Calculated properties

compound & symmetry & theory & remark & ΔH_mix relative to ScGa₂AlO₆ (Cm) and ScIn₂AlO₆ (Cm) [meV per atom] \\
\hline
ScInGaAlO₆ & #8 & DFT (LDA) & doubtful: the cell and its end members may not have kept one structure & 33.12 \\